First-principles data

CsI4KNa2 (P2/m, no. 10) by r2SCAN+rVV10 → E(VB) − E(VB−1) 0.00 eV
CaO5Ti2 (Cmcm, no. 63) by DFT (r2SCAN) → E(VB) − E(VB−1) 0.02 eV
C11H9N3 (P-1, no. 2) by r2SCAN+rVV10 → E(VB) − E(VB−1) 0.20 eV
BaTm2Te4 (Pnma) by r2SCAN+rVV10 → E(VB) − E(VB−1) 0.07 eV
Pb3AlF9·H2O (P-1, no. 2) by DFT (r2SCAN) → E(VB) − E(VB−1) 0.24 eV
Cl4PbRb2 (Pbam, no. 55) by r2SCAN+rVV10 → E(VB) − E(VB−1) 0.26 eV
GaKO4Si (P31c, no. 159) by DFT (r2SCAN) → E(VB) − E(VB−1) 0.00 eV
Sn2TeS (Pmc21) by r2SCAN+rVV10 → E(VB) − E(VB−1) 0.60 eV
C4H6N7NaO2 (P21/c) by r2SCAN+rVV10 → E(VB) − E(VB−1) 0.00 eV
Cl7RbSn3 (C2/m, no. 12) by r2SCAN+rVV10 → E(VB) − E(VB−1) 0.04 eV
Cl5Hg2Na (P1, no. 1) by r2SCAN+rVV10 → E(VB) − E(VB−1) 0.52 eV
C8H20Cl2N2O3Pt (P-1, no. 2) by r2SCAN+rVV10 → E(VB) − E(VB−1) 0.00 eV
C12H24CdN10O10 (P-1, no. 2) by r2SCAN+rVV10 → E(VB) − E(VB−1) 0.00 eV
Br6HgTl4 (P4/mnc, no. 128) by r2SCAN+rVV10 → E(VB) − E(VB−1) 0.07 eV
C16H17ClO6 (C2, no. 5) by r2SCAN+rVV10 → E(VB) − E(VB−1) 0.01 eV
C3H6N4O (P21/c) by r2SCAN+rVV10 → E(VB) − E(VB−1) 0.00 eV
CLiPaS (R-3m, no. 166) by DFT (r2SCAN) → E(VB) − E(VB−1) 1.17 eV
vacancy-ordered double perovskite Cl6Rb2Zr by r2SCAN+rVV10 → E(VB) − E(VB−1) 0.00 eV
C12H10Li2O6 (C2/c, no. 15) by r2SCAN+rVV10 → E(VB) − E(VB−1) 0.28 eV
GeWO4 (C2/c) by r2SCAN+U → E(VB) − E(VB−1) 0.75 eV
tetragonal double perovskite O6Sr2WZn by DFT (r2SCAN) → E(VB) − E(VB−1) 0.00 eV
tetragonal Br5CsPb2 (I4/mcm, no. 140) by r2SCAN+rVV10 → E(VB) − E(VB−1) 0.00 eV
CaMg2S3 (P-3m1, no. 164) by DFT (r2SCAN) → E(VB) − E(VB−1) 0.03 eV
Cs2H6Pt (Fm-3m, no. 225) by DFT (r2SCAN) → E(VB) − E(VB−1) 0.00 eV